1. In8Se5S3 [P3m1]: PBE+D3 calculated smallest direct gap 0.590 eV
2. chalcopyrite copper indium telluride: PBEsol+D3(BJ) calculated smallest direct gap 0.195 eV; vs observed: band gap 0.95 eV (chalcopyrite, 298 K)
3. vacancy-ordered double perovskite cesium hexachlorostannate [Fm-3m], (001)-plane biaxial strain: +2.4%, cell clamped out of plane: DFT (PBEsol) calculated smallest direct gap 2.655 eV; vs observed: unstrained Cs2SnCl6 (vacancy-ordered double perovskite, Fm-3m): band gap 3.9 eV
4. GeSnO4 [P2_1/c]: DFT (PBE) calculated smallest direct gap 0.773 eV